First-principles data

amorphous Ta2O5 with 4.7×10¹⁴ OH/cm², MoCl5 adsorbed on a full inhibitor layer of aniline (bound by aniline + OH* → C6H6N* + H2O; 3.9 per nm²), less one molecule per cell,, 1.27 nm² cell
functional: transition-state theory on r2SCAN+rVV10
remark: not checked against measurements; one patch of a glass that a learned potential made; the adsorbed precursor is ionized, so this holds only at about one per cell; the slab has a lower form; with estimated vibrations
Ea(molecular desorption, 400 °C) in the Arrhenius rate law: 0.95 eV
log10 of the frequency factor for molecular desorption in s⁻¹ at 400 °C: 16.5
log10 of the molecular desorption rate constant in s⁻¹ at 250 °C: 7.4
log10 of the molecular desorption rate constant in s⁻¹ at 400 °C: 9.5
log10 of the molecular desorption rate constant in s⁻¹ at 550 °C: 10.7